First-principles data

Formula & Symmetry & Case & Functional & Remark & Result \\
\hline
coherent, periodic (111) multilayer of perovskite-phase SrZrO$_3$ and BaZrO$_3$ & - & 3/1 periodicity in cation planes, stress-free cell, space group P21, pseudocubic frame with a ≤ b ≤ c & GGA-PBEsol & not checked against measurements & cell length a 4.104 Å; b-axis lattice constant 4.118 Å; c-axis lattice constant 4.118 Å; formula-unit volume 69.57 Å³; mean metal–anion–metal bridging angle between octahedra 158.4 degrees; maximum absolute deviation of the lattice angles α, β, γ from 90° 0.2 degrees \\
hydroxylated rutile SnO$_2$(110) with 4.7 terminal OH and 4.7 bridging OH per nm² & - & reaction O-H* + InEt3 → O-InEt2* + C2H6 (first ligand exchange), surface supercell of 1.29 nm² & RPBE//r²SCAN+rVV10 & r2SCAN+rVV10 missed its lab check on barriers; a lower path may exist; charge probably enters the slab's conduction band, so it's sensitive to the k-mesh and method; other bonds change too; sensitive to the slab's thickness & E$_a$ from the adsorbed state 0.58 eV; overall activation energy, largest rise from any state to a later one, with desorption included 0.92 eV \\
CH$_3$CHI on Ru(0001) at an initial Cp coverage of 1.9 nm⁻² & - & A = 1.59 nm² & rev-vdW-DF2 & this method missed its lab check on clean surfaces; an adsorbed state may be short-lived & formation energy relative to CH$_4$(g), HI(g) and H$_2$(g) 2.01 eV \\
dicobalt hexacarbonyl tert-butylacetylene adsorbed on α-cristobalite SiO2(101) with 4.9 F per nm² & - & adsorbed as the whole molecule, 0.61 per square nanometre & rev-vdW-DF2//r²SCAN+rVV10 & not checked against measurements & ΔE$_{ads}$ (negative means binding) -0.58 eV \\
amorphous multicomponent oxide with In, Ga and Zn cations in a mole ratio of 2:1:3 & - & Zn atom (bonded to 4 O; 3.82 Å from the defect) at an O vacancy (charge 0; the missing O was bonded to 2 In, 1 Ga and 1 Zn; nearest metals In at 1.7 Å, Zn at 1.9 Å, Ga at 2.1 Å, In at 2.7 Å and Zn at 3.7 Å) & LAK on r²SCAN geometries & such values missed their lab check; a learned potential made the glass & zinc-67 quadrupolar coupling C_Q -22.0 MHz \\
gas-phase addition MoO2(acac)2 + Si2H6 → Mo(SiH3O)2(acac)2 & - & acac: acetylacetonate & PBE0-D3(BJ)//ωB97X-D3(BJ) & not checked against measurements & molar reaction enthalpy Δ$_r$H at T = 298 K -220.2 kJ mol⁻¹ \\
subsurface interstitial F under the Al/Co-terminated CoAl(110) surface & - & the most weakly bound atom of an adsorbed layer of 4.4 F atoms/nm² (3 per cell), with the others left on the surface, most stable site up to 2.15 Å deep & RPBE on rescaled rev-vdW-DF2 geometries & the same calculation in rev-vdW-DF2 missed its lab check on pure metals & energy with respect to surface-adsorbed F 4.50 eV \\
h-BN & - & $\mathrm{B_{N}}$–$\mathrm{B_{N}}$ pair, at the measured lattice, charge +1, spin 1/2, about Cs symmetry, nucleus: B with 1 N at 1.33 Å and 2 B at 1.56 to 1.57 Å, 1.56 Å from the atom with the most spin & DD-PBE0 on HSE06 geometries & - & ¹¹B Fermi contact term A$_{iso}$ -8.52 MHz; dipolar hyperfine coupling T of ¹¹B (A∥ = a$_{iso}$ + 2T) 6.22 MHz; ¹¹B quadrupolar coupling constant C$_Q$ -4.08 MHz; spin-up minus spin-down electron count in the atom's Voronoi cell 0.131 electrons \\
Ga dangling bond (backed by three As) with Ge in place of the Ga near the interface of Al2O3 on In0.5Ga0.5As(110) & - & 0.8 Å into In$_{0.5}$Ga$_{0.5}$As from interface 2, the lower-side (110) In$_{0.5}$Ga$_{0.5}$As–Al$_2$O$_3$ interface & HSE & one site in one model; shallow levels aren't counted & q(E$_F$ = E$_{VBM}$), In$_{0.5}$Ga$_{0.5}$As 2 e; stable charge state for the Fermi level at the In$_{0.5}$Ga$_{0.5}$As conduction band minimum 0.00 e \\
Si(001)/SiO$_2$/HfO$_2$ stack & - & O atom (bonded to 2 Si at 1.62 to 1.64 Å with an angle of 149°; 2.0 Å from the defect's centre; at the Si/SiO2 interface at the channel's lower face) at a Si dangling bond (backed by two Si and one O) with added F (charge 0; 0.1 Å into the amorphous SiO2 from the Si/SiO2 interface at the channel's lower face) in a stack & r²SCAN ΔSCF on HSE06 geometries & atoms' shifts narrowly missed their lab check; one small model of the interface & defect-induced shift in the O 1s binding energy of the same atom 0.16 eV \\
bond scission of adsorbed CH$_2$C(O)CHC(O)O that gives CHC(O)CHC(O)O* and H* on rhodium (100) & - & - & rev-vdW-DF2 & - & C–H distance in the transition state, breaking bond 1.61 Å; absolute value of the transition-state imaginary frequency, frozen slab 804 cm^-1; net Bader charge of the adsorbate at the transition state -1.17 e; ΔZPE‡ (forward) -0.16 eV \\
amorphous multicomponent oxide with In, Ga and Zn cations in a mole ratio of 1:4:1 & - & O atom (neighbours Ga at 1.87 Å (which has 4 O), Zn at 2.02 Å (4 O), Ga at 2.15 Å (5 O), Zn at 2.20 Å (4 O)), defect-free, melt-quenched sample 4, broadened by 1 eV, energy scale aligned to the experimental peak of ZnO & r²SCAN with a full core hole & not checked against measurements; a learned potential made the glass & cross section at the 1st of 3 maxima in the O K-edge NEXAFS spectrum 1.56 Mb; σ$_{peak}$ (O K-edge, 2nd of 3 peaks) 0.67 Mb; O K-edge absorption cross section at the 3rd of 3 peaks 0.45 Mb \\
nitrided SiO2 on 4H-SiC(11-20) & - & Si atom (bonded to 1 H at 1.74 Å and 4 C at 1.89 to 1.97 Å; bonded to the added H; 3.7 Å into the 4H-SiC from the interface) at interstitial H (charge -1; 3.7 Å into the 4H-SiC from the interface) in a stack & r²SCAN ΔSCF on HSE06 geometries & atoms' shifts narrowly missed their lab check; one small model of the interface; the frozen core made Si's shifts 12% too large in test molecules & Si 2p XPS chemical shift from the mean binding energy in the defect-free 4H-SiC interior -0.49 eV \\
Cu_Al substitutional defect at the RuAl(110)/Ti(0001) coincidence-lattice interface & - & areal solute density 1/1.26 nm⁻², commensurate 10:18 surface cells, θ = 5.3°, ε(Ti) = -2.2%, -4.2% & r²SCAN & not checked against measurements; an idealized interface, with no sites tried inside the Ti; a lower structure may exist; a lower, rearranged form isn't counted; the conductor would break within itself first & fracture-surface segregation energy of a substitutional solute relative to bulk RuAl, solute on the RuAl side (negative if bound) -0.30 eV \\
gaseous SnMe3(vinyl) & - & name: trimethyl(vinyl)tin & binary-encounter-Bethe (BEB) theory on G0W0 levels//ωB97X-D3(BJ) & not checked against measurements & position of the maximum in the electron ionisation cross-section 67 eV \\
Ru(dmbd)(CO)3 adsorbed on Al/Ru-terminated RuAl(110) & - & dmbd: 2,3-dimethylbutadiene & optB88-vdW//rev-vdW-DF2 & the same calculation in rev-vdW-DF2 missed its lab check on binding energies; some starts fell apart, so it may be short-lived & harmonic Gibbs free energy of adsorption at 10 Pa and 200 °C -1.28 eV; harmonic Gibbs free energy of adsorption at 10 Pa and 300 °C -0.94 eV; harmonic Gibbs free energy of adsorption at 10 Pa and 400 °C -0.61 eV \\
clean monoclinic HfO$_2$($\bar{1}$11) slab & - & F atom (bonded to Hf of the surface) of reacted SiMe3F (split into C3H9Si (on O) and F (on Hf)), adsorbed at a surface density of 0.76 × 10¹⁴ per cm² & HSE06 ΔSCF on r²SCAN+rVV10 geometries & not checked against measurements; other products may be lower & core-level F 1s binding-energy shift (relative to F bonded to Si in gaseous SiMe3F) -2.70 eV \\
diamond cubic Si & Fd-3m & Bi on Si's site next to interstitial C, net spin 0 μB at charge +1 and 1 μB at charge 0, in a metastable form at charge 0 & HSE & - & (+/0) CTL above the VBM 0.66 eV; (+/0) CTL below the CBM 0.48 eV \\
non-polar Pbcn phase of Hf$_{0.5}$Zr$_{0.5}$O$_2$ with 3.12% of the cations replaced by Ge and 3.12% by Ti & - & 0 GPa, Hf$_{15}$Zr$_{15}$GeTiO$_{64}$ quasirandom supercell, single configuration & r²SCAN+rVV10 & - & average Bader charge of Ge 2.56 e; average Bader charge of Hf 2.74 e; average Bader charge of Zr 2.70 e; average Bader charge of Ti 2.38 e; average Bader charge of O -1.35 e \\
cubic CaF$_2$ & - & $\mathrm{O_{F}}$–$\mathrm{V_{F}}$ pair, charge-state-specific ground-state geometry & HSE & not checked against measurements & relaxation volume ΔV$_{rel}$ of the +1 charge state, Fermi energy at the valence band edge 2.9 Å³; relaxation volume in charge state +1 with the Fermi level at the conduction band minimum 15.1 Å³ \\
wurtzite AlN & P63mc & C on N's site next to Ge on Al's site, charge -1, spin 1/2, about Cs symmetry, nucleus: N with 3 Al at 1.85 to 1.87 Å and 1 Ge at 2.02 Å, 2.02 Å from the atom with the most spin, mean of 2 alike & r²SCAN on HSE06 geometries & this charge is never the stable one & ¹⁴N quadrupole coupling constant e²qQ/h 1.24 MHz; spin-up minus spin-down electron count in the atom's Voronoi cell 0.142 electrons \\
CH3O adsorbed on Mo(110) precovered with 7.1 CO per nm² & - & 1.12 nm² cell & rev-vdW-DF2 & - & shortest O-Mo distance (adsorbate O, surface Mo) 2.11 Å; longest intra-adsorbate C-H bond length 1.10 Å; C–O bond distance in the adsorbate 1.47 Å \\
ordered Hf$_{0.5}$Zr$_{0.5}$O$_2$ & Pc, no. 7 & $\mathrm{C_{O}}$, O site, CN = 2 Hf + 2 Zr, ⟨d⟩ = 2.19 Å, M = 1 μB (q = -1) and 0 μB (q = -2) & HISS & one charge is never the lowest (negative U); the host also self-traps holes; such barriers missed their lab check, and real ones can be far lower & activation barrier for capture of a hole at charge -2, Marcus model 1.44 eV \\
amorphous In-Zn oxide (In:Zn = 1:5) & - & Zn atom (bonded to 4 O; 3.72 Å from the defect) at an O vacancy (charge 0; the missing O was bonded to 2 In and 2 Zn; nearest metals In at 1.2 Å, Zn at 2.0 Å, In at 2.5 Å, Zn at 2.7 Å and Zn at 3.6 Å) & r²SCAN & not checked against measurements; a learned potential made the glass; with the core hole its sign may differ & initial-state zinc 1s core-electron binding energy minus its mean value in the film without defects -0.19 eV; Zn 1s binding energy shift in the initial-state approximation, relative to the same atom without the defect -0.16 eV \\